First-principles data

r2SCAN predicts that NiAs-type BaO (-3% isotropic strain within the (11$\bar{2}$0) plane) has a volume of 19.9 Å³/atom.